Computed values

HSE06 + spin-orbit coupling run on Ga3AlO6 (space group P-1), holes finished: 600 K Seebeck coefficient when doped to 1e+18 carriers per cubic centimeter = 794 μV K⁻¹, 600 K Seebeck coefficient when doped to 1e+19 carriers per cubic centimeter = 596 μV K⁻¹, 600 K Seebeck coefficient when doped to 1e+20 carriers per cubic centimeter = 397 μV K⁻¹, 600 K Seebeck coefficient when doped to 1e+21 carriers per cubic centimeter = 198 μV K⁻¹
r2SCAN + spin-orbit coupling run on layered perovskite La2Ag2Ti3O10, holes finished: 600 K Seebeck coefficient when doped to 1e+18 carriers per cubic centimeter = 871 μV K⁻¹, 600 K Seebeck coefficient when doped to 1e+19 carriers per cubic centimeter = 673 μV K⁻¹, 600 K Seebeck coefficient when doped to 1e+20 carriers per cubic centimeter = 474 μV K⁻¹, 600 K Seebeck coefficient when doped to 1e+21 carriers per cubic centimeter = 275 μV K⁻¹